We ran harmonic transition-state theory on optB88-vdW//rev-vdW-DF2 on the reaction Co(CO)3(NO)* → Co(CO)3* + NO* on Co/Si-terminated CoSi(100) precovered with 12.8 H per nm² (1.17 nm² cell) (remark: the same calculation in rev-vdW-DF2 missed its lab check on clean surfaces' barriers; the layer rearranges into a higher form than its reference, and a lower one may exist; an adsorbed state may be short-lived; it may split as it lands; only an estimate, as no saddle converged; may be too fast, as any rise to the separated fragments isn't counted; further bonds break past the saddle) and found that its 200 °C forward rate constant, log10(k/s⁻¹) is 5.7, its 300 °C forward rate constant, log10(k/s⁻¹) is 7.0 and its 400 °C forward rate constant, log10(k/s⁻¹) is 8.0.
When polar orthorhombic (Pca21) HfO2 with Y on 12.5% of the cation sites and W on 6.25% of the cation sites (stress-free, one quasi-random Hf26Y4W2O64 cell, uniform polarization reversal with oxygen crossing the cation planes, through Pbcm) is calculated with r2SCAN+rVV10 (remark: this method missed its lab check; real films switch at far lower fields), the intrinsic E_c from the steepest slope of the path (forward) is 21.2 MV/cm and the intrinsic switching field from the maximum slope of the energy path, backward is 22.4 MV/cm.
We ran LAK on r2SCAN geometries on a Ga atom (bonded to 4 O; 2.22 Å from the defect) at interstitial H (charge -1; as a hydroxyl; nearest metals Ga at 2.2 Å, Ga at 2.4 Å, In at 2.7 Å, In at 3.0 Å and Ga at 3.2 Å) in indium gallium oxide (amorphous, 1 In per 5 Ga) (remark: such values missed their lab check; a learned potential made the glass; metals trap two of the electrons, and in HSE06 such forms are almost never as stable as charge +1; includes a lasting rearrangement of the glass) and found that its nuclear quadrupole coupling constant C_Q of ⁷¹Ga is -12.5 MHz.
We ran ωB97X-D3(BJ) on the reactant complex of the gas-phase abstraction Ru(cymene)(chd) + CH3 → Ru(cyclo[CH2CHCHCHCHCH])(cymene) + CH4 (doublet; chd: 1,3-cyclohexadiene, cymene: p-cymene) and found that its r_C–H (bond cleaved in the reaction) is 1.10 Å, its Mayer bond order of the C–H bond broken in the reaction is 0.93, its carbon–hydrogen distance for the bond that the reaction forms is 3.05 Å and its MBO of the C–H bond that forms in the reaction is 0.00.
We ran HSE06-D3(BJ)//r2SCAN+rVV10 on the etch step *SbH2 + *SbH → *Sb + SbH3(g) (SbH3 forming from SbH2 and a neighbouring SbH; once the site has reacted with 3 HCl) on clean (110) facet of GaSb (1.58 nm² slab model) (remark: its k-points omit Γ, so the gap may be too wide; the initial surface may have a lower form) and found that its calculated thin-slab energy gap before the reaction step, taking surface states into account is 1.66 eV, its vacuum-aligned HOMO level of the starting slab is -5.78 eV and its LUMO level of the slab before the etch step (E_vac = 0) is -4.12 eV.
We ran r2SCAN+rVV10//rev-vdW-DF2 on the surface reaction Si2H6(ads) → 2 SiH3(ads) on Si-terminated NbSi2(10-12) with 3.9 N(CH3)2 per nm² coadsorbed (lateral cell area: 1.53 nm²) (remark: not checked against measurements; the layer rearranges into a higher form than its reference, and a lower one may exist; an adsorbed state may be short-lived) and found that its energy change of the surface reaction, each species adsorbed on its own is -0.70 eV.
When Ge (Fd-3m) with Mg on 1.56% of the Ge sites (6.8×10²⁰ cm⁻³) (periodic array of neutral dopants, at the undoped r2SCAN lattice, no spin-orbit coupling, conduction band edge taken at L) is calculated with LAK on r2SCAN geometries (remark: not checked against measurements), the hole–dopant coupling strength (RMS matrix element × cell volume, Δk = 0.55 Å⁻¹, 0.38 eV from the VBM) is 160 eV Å³.
When an O atom (bonded to 2 In and 2 Zn; 2.97 Å from the defect) at interstitial H (charge -1; as H on metal; nearest metals In at 1.8 Å, In at 1.9 Å, Zn at 2.9 Å, In at 3.0 Å and In at 3.2 Å) in indium zinc oxide (amorphous, 2 In per 1 Zn) is calculated with LAK on r2SCAN geometries (remark: such values missed their lab check; a learned potential made the glass; usually not the lowest form at this charge), the ¹⁷O QCC (C_Q) is -2.23 MHz.
We ran r²SCAN on an O atom (bonded to 2 In and 1 Ga; to 3 In and 1 Ga without the defect; 3.43 Å from the defect) at an O vacancy holding two H (charge +2; as one H on metal and a hydroxyl; the missing O was bonded to 2 In, 1 Ga and 1 Zn; nearest metals Zn at 1.8 Å, Ga at 1.9 Å, In at 2.8 Å, In at 2.8 Å and In at 3.2 Å) in non-crystalline In–Ga–Zn oxide with [In]:[Ga]:[Zn] = 3:2:1 (remark: not checked against measurements; a learned potential made the glass; without the cell's charged background, about 0.2 eV higher per unit of positive charge; with the core hole its sign may differ) and found that its ΔE_B(O 1s, initial state) with respect to the pristine-film O average is 0.08 eV and its initial-state O 1s core-level binding energy shift relative to the same atom in the defect-free structure is 0.18 eV.
When diffusion of the pair of substitutional Al and a vacancy on Si sites along the (112)[1-10] symmetric tilt grain boundary in C11b MoSi2 is calculated with GGA-PBEsol (remark: not checked against measurements), the ΔE_seg (reference: same defect in bulk MoSi2, negative = segregation favored) is -2.14 eV.
When a C atom (bonded to 3 H and O) of intact adsorbed MeOH on bare zinc-blende ZnS(110) (coverage 0.82 per nm²) is calculated with HSE06 ΔSCF on r2SCAN+rVV10 geometries (remark: its lab check passed, but had no case like this), the BE(C 1s) relative to E_vac of the surface prior to adsorption (single-line experimental calibration) is 292.12 eV.
We ran GGA-PBEsol on Ni migration by the interstitial mechanism in HfSiO4 (space group I41/amd) (path: the lowest for long-range travel along one line, charge 0) (remark: not checked against measurements) and found that its activation barrier for hopping is 0.22 eV, its activation volume for migration (positive when the barrier increases with pressure) is 0.0 Å^3, its ∂E_m/∂ε_biax in the (001) plane, tensile strain positive is -20 meV/%, its lowest (signed) strain coefficient of the migration energy among orientations, under uniaxial tension along [100] is -10 meV/% and its highest change in migration barrier per unit tensile strain over all orientations, uniaxial stress along [100] is -9 meV/%.
We ran harmonic transition-state theory on optB88-vdW//rev-vdW-DF2 on the reaction Pt(CH2CHCH2)* → Pt* + CH2CHCH2* on Pt(111) (remark: the same calculation in rev-vdW-DF2 missed its lab check on barriers) and found that its 200 °C forward rate constant, log10(k/s⁻¹) is 4.6, its 300 °C forward rate constant, log10(k/s⁻¹) is 6.0, its 400 °C forward rate constant, log10(k/s⁻¹) is 6.9 and its log10 of the reverse reaction rate per site in s⁻¹ at unit coverages and 300 °C is 9.5.
We ran HISS on a defect pair of an O-site vacancy and an O-site vacancy in monoclinic hafnium oxide (4-fold Hf-coordinated O site (mean distance 2.20 Å) and 4-fold Hf-coordinated O site (mean distance 2.20 Å), total magnetic moment 0 μB for q = -2 and 1 μB for q = -3) (remark: the spin is unsure) and found that its ΔQ (-2/-3) is 1.73 amu^½ Å and its ΔR_max between charge states -2 and -3 is 0.06 Å.
When the gas-phase protolysis Rh(Me-amd)(CO)2 + CH3SH → Rh(CH3S)(CO)2 + HMe-amd (HMe-amd: N,N'-dimethylacetamidine, Me-amd: N,N'-dimethylacetamidinate) is calculated with PW6B95-D3(BJ)//ωB97X-D3(BJ) (remark: the same calculation in ωB97M-V missed its lab check on activation energies; the saddle lies below the separated products), the activation enthalpy ΔH‡ at 298 K for the singlet pathway from isolated reactants is 18.7 kJ/mol.
We ran ωB97M-V/SMD//B3LYP-D4 on the second intermediate in the aqueous-phase oxidation of the Al-P bond of Al(OH)2(H2O)-PH2 by H2O2, with Al(OH)2(H2O)-PH2 modelling AlP (3 further explicit waters, etchant at 1 mol/L, multistep oxidation; at this point: with the bond whole and a new group other than water on the metal) and found that its Al-P Wiberg bond order (bond to the leaving group) is 0.41, its partial charge on the central Al from IAO population analysis is 1.38 e and its charge of the departing P atom in the intrinsic atomic orbital basis is 0.20 e.
We ran r²SCAN on ZnTe (F-43m) with I on 3.12% of the Te sites (5.6×10²⁰ cm⁻³) (periodic array of neutral dopants, at the undoped r2SCAN+rVV10 lattice, no spin-orbit coupling) (remark: the same calculation in HSE06 missed its lab check) and found that its Burstein–Moss shift ΔE_BM (undoped host, rigid bands, same electron concentration) is 0.631 eV, its optical mass for the same number of electrons added to the frozen bands of the undoped host is 0.251 m0 and its bare plasma frequency ω_p of the pristine host under rigid-band n-type doping to the same carrier density is 1.75 eV.
When an ordered monolayer of the amine C6H7N (R-NH2 → RNH2*, R = phenyl) on bare tetragonal SrTiO3(001), TiO2-ended (coverage 4.95 molecules nm⁻², 3 per surface cell) is calculated with BEEF-vdW on rev-vdW-DF2 geometries (remark: not checked against measurements; not every molecule is bonded to the surface), the energy of reaction per attached molecule starting from the unfunctionalised substrate and the gas (negative if downhill) is -0.75 eV.
When a Zn atom (neighbours O at 1.94, 1.97, 1.97 and 1.99 Å; nearest metal Zn at 2.76 Å; 2.33 Å from the defect) at interstitial H (charge +1; as a hydroxyl; nearest metals Zn at 2.3 Å, Zn at 2.3 Å, Zn at 2.6 Å, Zn at 2.6 Å and Zn at 2.7 Å) in amorphous In-Zn oxide (In:Zn = 1:5) is calculated with r2SCAN ΔSCF (remark: not checked against measurements; a learned potential made the glass; without the cell's charged background, about 0.2 eV higher per unit of positive charge), the Zn 2p core-level binding energy shift relative to the Zn average in the defect-free film is -0.23 eV.
When the reaction RuOF4(g) + SiH2Cl2(g) → RuO(SiHCl2)F3(g) + HF(g) is calculated with r2SCAN-D4//ωB97X-D3(BJ) (remark: not checked against measurements; a species has a lower, rearranged form), the enthalpy change from reactants to products at 298 K is -70.5 kJ/mol.
When an In atom (with a share of the trapped electrons; neighbours O at 2.20, 2.21, 2.28, 2.36 and 2.38 Å; nearest metal In at 2.85 Å; 2.12 Å from the defect) at an O vacancy holding one H (charge -1; as H on metal; the missing O was bonded to 2 In and 2 Zn; nearest metals In at 2.0 Å, Zn at 2.0 Å, In at 2.1 Å, Zn at 2.3 Å and Ga at 3.4 Å) in non-crystalline In–Ga–Zn oxide with [In]:[Ga]:[Zn] = 2:1:2 is calculated with r2SCAN ΔSCF (remark: not checked against measurements; a learned potential made the glass; it may ionize in a larger cell; metals trap two of the electrons, and in HSE06 such forms are almost never as stable as charge +1; without the cell's charged background, about 0.2 eV higher per unit of positive charge), the In 3d core-level binding energy shift relative to the In average in the defect-free film is -0.36 eV.
We ran binary-encounter-Bethe (BEB) theory on G0W0 levels//ωB97X-D3(BJ) on gaseous Al(hfac) (name: (hexafluoroacetylacetonato)aluminium) (remark: not checked against measurements) and found that its Maxwellian electron-impact ionization rate coefficient at T_e = 2 eV is 6e-16 m³/s, its Maxwellian electron-impact ionization rate coefficient at T_e = 3 eV is 3.8e-15 m³/s, its Maxwellian electron-impact ionization rate coefficient at T_e = 5 eV is 2.2e-14 m³/s and its Maxwellian electron-impact ionization rate coefficient at T_e = 10 eV is 1.2e-13 m³/s.
When an In atom (with a share of the trapped electrons; neighbours O at 2.13, 2.20, 2.22 and 2.37 Å; nearest metal In at 2.88 Å; 4.44 Å from the defect) at interstitial H (charge -1; as a hydroxyl; nearest metals In at 2.5 Å, Ga at 2.7 Å, In at 2.8 Å, In at 2.8 Å and In at 3.1 Å) in amorphous In-Ga oxide (In:Ga = 3:1) is calculated with r2SCAN ΔSCF (remark: not checked against measurements; a learned potential made the glass; metals trap two of the electrons, and in HSE06 such forms are almost never as stable as charge +1; without the cell's charged background, about 0.2 eV higher per unit of positive charge), the In 3d core-level binding energy shift relative to the In average in the defect-free film is -0.60 eV.
When an O atom (bonded to 2 In, 1 Ga and 1 Zn at 2.07 to 2.20 Å) in non-crystalline In–Ga–Zn oxide with [In]:[Ga]:[Zn] = 1:2:1 (sample 8, generated by quenching, no defect introduced) is calculated with HSE06 on r2SCAN geometries (remark: such values missed their lab check; a learned potential made the glass), the ¹⁷O QCC (C_Q) is 2.48 MHz.
When an In atom (bonded to 5 O; 3.56 Å from the defect) at an O vacancy holding one H (charge -1; as H on metal; the missing O was bonded to 1 In and 3 Zn; nearest metals Zn at 1.3 Å, In at 2.0 Å, Zn at 2.1 Å, Zn at 2.3 Å and Zn at 3.1 Å) in amorphous In-Zn oxide (In:Zn = 1:3) is calculated with LAK on r2SCAN geometries (remark: such values missed their lab check, which had only other elements; a learned potential made the glass; it may ionize in a larger cell; metals trap two of the electrons, and in HSE06 such forms are almost never as stable as charge +1), the ¹¹⁵In nuclear quadrupole coupling constant (C_Q) is 121 MHz.
We ran HSE on a Si dangling bond (backed by three C) with added NH2 near the interface of nitrided SiO2 on the polar faces of 4H-SiC (0.7 Å inside 4H-SiC at interface 1 with nitrided SiO2 (Si face, (0001))) (remark: one site in one model; its depth differs with its charge) and found that its spin-only total magnetic moment of the supercell, charge state 0 is 0.00 μB.
When a vacancy of O next to interstitial H in alpha-SnO (space group P4/nmm) (charge +1, atom: Sn with 3 O at 2.16 to 2.20 Å, 2.3 Å from the defect) is calculated with PBEsol ΔSCF on r2SCAN geometries (remark: such values missed their lab check, which had only other elements; the H fills the vacancy), the Sn 3d XPS chemical shift relative to the defect-free host is 0.16 eV.
We ran transition-state theory with Eckart tunneling on r2SCAN-D4//ωB97X-D3(BJ) on the gas-phase conversion of W(CH3)6 to W(HCOO)(CH3)5 via protonolysis by HCOOH with release of CH4 (remark: the same calculation in ωB97M-V missed its lab check on rates) and found that its log10 of the bimolecular rate constant in cm³/(molecule·s) at 100 °C (high-pressure limit) is -16.8, its log10 of the bimolecular rate constant in cm³/(molecule·s) at 200 °C (high-pressure limit) is -16.7, its log10 of the bimolecular rate constant in cm³/(molecule·s) at 300 °C (high-pressure limit) is -16.6 and its log10 of the bimolecular rate constant in cm³/(molecule·s) at 400 °C (high-pressure limit) is -16.5.
When a Zn atom (bonded to 4 O; 4.00 Å from the defect) at an O vacancy holding two H (charge +2; as one H on metal and a hydroxyl; the missing O was bonded to 2 In and 2 Zn; nearest metals Zn at 1.9 Å, In at 2.2 Å, In at 2.5 Å, Zn at 2.6 Å and Ga at 3.3 Å) in amorphous In-Ga-Zn oxide (In:Ga:Zn = 1:1:2) is calculated with r²SCAN (remark: not checked against measurements; a learned potential made the glass; without the cell's charged background, about 0.2 eV higher per unit of positive charge; with the core hole its sign may differ), the ΔE_B(Zn 1s, initial state) with respect to the pristine-film Zn average is 0.19 eV and the initial-state Zn 1s core-level binding energy shift relative to the same atom in the defect-free structure is -0.01 eV.
We ran GGA-PBEsol on the band of the antisymmetric Mo-O stretch of O bonded to Mo and Ni (one mode per cell) at the reacting site after the step MoO2Cl2 → MoO2Cl* + Cl* on clean Ni(111) (A_cell = 0.8 nm²) (remark: not checked against measurements; the product may have lower forms) and found that its out-of-plane IR intensity per cell is 0.0 km/mol.
When a defect pair of a substitutional Cl impurity at the O site and a substitutional Al impurity at the Zr site in m-zirconia (charge +1, spin 1/2, on the O site with 3 Zr at a mean 2.09 Å, about C1 symmetry, nucleus: Cl with 1 Al at 2.31 Å, 2 Zr at 2.52 to 2.55 Å and 1 O at 2.63 Å, part of the defect, 2.63 Å from the atom with the most spin) is calculated with DD-PBE0 on HSE06 geometries (remark: this charge is never the stable one; the isotropic part lacks core polarization), the isotropic part of the ³⁵Cl hyperfine interaction is 10.6 MHz and the axial part b of the chlorine-35 hyperfine interaction (where A∥ = a + 2b) is 11.6 MHz.
When interstitial N in WO3 (space group P21/c) is calculated with r²SCAN, the Q_Bader(N), q = +5 is 0.94 e.